r²SCAN gives phosphorus-site selenium (site 1 of 2) in In6P2As3Sb (C2) (1 out of 6) a unit cell dimension a of 6.158 angstrom, a b of 18.40 angstrom, a unit-cell parameter c of 6.151 angstrom, an average nearest-neighbor distance at the 4-coordinate dopant site of 2.770 angstrom and a relative change in volume per atom of 1.699 %.
WC predicts that the (10-10) surface of HfNiAuAl (P-3m1) (11.0 Å film) has an E_vac − E_F of 3.7 eV.